DFT results

Crystal; Space group; Method; Remark; Debye sound velocity [km/s]; Maximum speed of sound in any direction [km/s]; Minimum sound velocity over all directions [km/s]; Polycrystalline acoustic impedance [MRayl]; Cahill–Watson–Pohl κ_L,min at T = 300 K [W/mK]
BaTaO2F3; P4/nmm; r2SCAN; -; 2.89; 6.42; 2.26; 31.0; 0.88
KNa(NO3)2; R-3; r2SCAN; -; 2.09; 5.29; 1.18; 9.0; 0.72
CsRbSe; P4/nmm; PBEsol; -; 1.45; 2.60; 1.20; 9.2; 0.22
tetragonal LiFeO2 (lithium iron(III) oxide); P4/mmm; r2SCAN+U; -; 5.63; 10.79; 4.12; 39.8; 1.70
monoclinic La3SbSe3; C2; r2SCAN+rVV10; -; 2.58; 4.34; 2.12; 27.1; 0.51
tetragonal Cu2ZnTiS4; I-4; r2SCAN; -; 2.76; 5.59; 2.01; 21.8; 0.73
tetragonal CoNi2Be5; P4/mmm; PBE; metallic, and in good metals electrons carry most of the heat; 5.03; 8.40; 3.33; 41.4; 1.62
Ni5Al4Si6; I4/mmm; r2SCAN; metallic, and in good metals electrons carry most of the heat; 4.31; 7.51; 3.42; 33.8; 1.19
Ti6PdSb2; P-62m; PBEsol; metallic, and in good metals electrons carry most of the heat; 3.43; 5.86; 2.81; 38.2; 0.87
tetragonal InGaTe2; I4/mcm; PBEsol; -; 1.88; 3.36; 1.52; 18.6; 0.37
monoclinic NaMoF4; C2/c; r2SCAN; -; 2.63; 4.92; 1.88; 17.4; 0.83
orthorhombic SiNH; Iba2; r2SCAN; -; 2.37; 10.80; 1.61; 10.5; 1.16
rhombohedral Y4Ag4O9; R3m; r2SCAN; -; 2.67; 6.37; 1.62; 29.8; 0.81
Na2PdP; R3m; PBEsol; metallic, and in good metals electrons carry most of the heat; 2.50; 5.61; 1.82; 16.3; 0.65
Na2BeSiO4; I-4; r2SCAN; -; 4.78; 8.62; 3.11; 22.6; 1.44
cubic BZO; Pm-3m; r2SCAN; -; 4.47; 7.19; 3.84; 42.9; 1.14
TlSe-type thallium indium disulfide; I4/mcm; r2SCAN; -; 1.57; 4.05; 1.18; 16.6; 0.35
cubic NpNi; Fd-3m; r2SCAN; -; 2.89; 4.25; 2.57; 69.3; 0.80
hexagonal Gd2RuAl3; P63/mmc; PBE; metallic, and in good metals electrons carry most of the heat; 3.17; 5.26; 2.62; 34.5; 0.75
cubic CsICl2 (caesium dichloroiodide); Pa-3; r2SCAN+rVV10; -; 0.90; 2.22; 0.47; 7.2; 0.18
monoclinic RbSn; C2/c; r2SCAN; -; 1.38; 2.64; 1.00; 8.8; 0.21
NaZn4Sb3; R-3m; PBE; metallic, and in good metals electrons carry most of the heat; 1.72; 3.61; 1.15; 16.1; 0.39
trigonal PdF2 (palladium(II) fluoride); P-31m; r2SCAN; -; 2.23; 5.02; 1.41; 26.8; 0.77
monoclinic SrZrSiO5; C2/c; r2SCAN; -; 3.85; 8.36; 2.14; 29.2; 1.12